The (110) facet of CuTi<sub>3</sub>Zn<sub>2</sub> [P4/mmm] (7.8 Å film) was studied in DFT-PBEsol, where its work function equals 4.01 eV.

In2Zn2YLa(11-20) surface [P-3m1] (t_film = 7.0 Å) was studied in hybrid DFT (HSE06), where its theoretical energy band gap equals 0.00 eV.

A neutral Cu interstitial in Gd6BiO12 [R-3] (38-atom cell) was studied in DFT-PBEsol, where its maximum displacement of a host atom from its unrelaxed position equals 0.142 Å.

Within MS1, a Te-for-Bi substitution (Te<sub>Bi</sub>) (site 1 of 2) in BiCaO<sub>3</sub> [R3] (1 in 6) (remark: doubtful) is found to have a net μ<sub>spin</sub> per cell of 0.125 μ_B and a maximum spin magnetic moment on a single atom of 0.021 μ_B.

Within DFT (r2SCAN), an In-for-Pb substitution (In<sub>Pb</sub>) (site 1 of 2) in O<sub>6</sub>Pb<sub>3</sub>Sn [R-3] (8.33% In) is found to have a maximum spin magnetic moment on a single atom of 0.041 μ_B.

The (110) facet of AgScYZn [F-43m] (7.3 Å film) was studied in DFT-PBEsol, where its work function equals 3.57 eV.

AlAs<sub>4</sub>Ga<sub>2</sub>In [Pmm2] was studied in MS-B86bl, where its theoretical largest gap near E<sub>F</sub> equals 0.620 eV and its theoretical gap between the highest occupied and lowest unoccupied levels equals 0.620 eV.

The (010) facet of AgCa<sub>4</sub>CuN<sub>2</sub> [Amm2] (3.5 Å film) was studied in HISS, where its E<sub>vac</sub> − E<sub>CBM</sub> equals 1.99 eV.

A freestanding sheet of ClCrS [Pmmn] (1 layer) was studied in r2SCAN+rVV10, where its total magnetic moment per atom equals 1.00 μ_B/atom.

A Cu-for-Sn substitution (Cu<sub>Sn</sub>) in LiNbO3-type O<sub>3</sub>SnZn [R3c] (1 in 8) was studied in PBE0 (remark: doubtful), where its theoretical largest gap near E<sub>F</sub> equals 2.096 eV. Experimentally, undoped O3SnZn (R3c) has a band gap of 3.4 eV.

Within PET-MAD-S 1.6 (machine-learned potential), Ge<sub>2</sub>Sn<sub>2</sub>Sr [P-3m1] is found to have a Voigt–Reuss–Hill shear modulus of 11.70 GPa, an E<sub>Hill</sub> of 32.09 GPa, an elastic stiffness constant C<sub>11</sub> of 59.43 GPa, an elastic stiffness constant C<sub>12</sub> of 54.47 GPa, an elastic stiffness constant C<sub>13</sub> of 19.61 GPa and an elastic stiffness constant C<sub>33</sub> of 69.84 GPa.

Within DFT (r2SCAN), a Cu-for-Ni substitution (Cu<sub>Ni</sub>) in Mg<sub>2</sub>NiO<sub>4</sub> [Imma] (1 in 4) is found to have a net μ<sub>spin</sub> per cell of 1.002 μ_B and a maximum spin magnetic moment on a single atom of 0.483 μ_B.

A B-for-C substitution (B<sub>C</sub>) in Al<sub>2</sub>CNb<sub>3</sub> [P4<sub>1</sub>32] (1 in 4) was studied in DFT-PBEsol, where its theoretical gap between the highest occupied and lowest unoccupied levels equals 0.000 eV.

A neutral Se vacancy (V<sub>Se</sub>) in a sheet of MoS<sub>3</sub>SeW (36-atom cell, from the pure elements) was studied in r2SCAN+SOC (remark: doubtful: it includes the strain energy of another functional's geometry), where its formation enthalpy equals 2.42 eV.

Within DFT (r2SCAN), a Ni-for-Co substitution (Ni<sub>Co</sub>) in Heusler Co<sub>2</sub>GaMn [Fm-3m] (1 in 16) is found to have a N(E) within ~0.4 eV of E<sub>F</sub> of 0.710 states/eV per atom, a degree of spin polarisation around E<sub>F</sub> of 10.18 %, a net μ<sub>spin</sub> per cell of 35.76 μ_B and a maximum spin magnetic moment on a single atom of 3.093 μ_B.

Al<sub>6</sub>Co<sub>2</sub>NiRh<sub>3</sub> [Immm] was studied in DFT-PBEsol, where its theoretical energy band gap equals 0.00 eV.